At the PBEsol level, BAl3P3As (Pmm2) shows a volume of 18.6 Å³/atom.

At the PBEsol level, beta-PtO2 (Pnnm) (-4.5% uniaxial strain along [001]) shows a volume of 10.5 Å³/atom.

According to r2SCAN, monoclinic CsRb5Au2Br4 (C2/m) (under biaxial strain of -1% in the (001) plane) has a volume of 42.6 Å³/atom.

According to PBEsol, MgPdAu6 (I4/mmm) has a volume of 16.6 Å³/atom.